B2 TiRu [Pm-3m], dilute W solute
functional: r2SCAN
E_sol(W_Ti): 0.28 eV
E_sol(W_Ti) at the solubility limit: 0.34 eV
relaxation volume of W on the Ti site: 0.8 Å³
binding energy E_bind of the W–vacancy pair (W on the Ti sublattice): 0.42 eV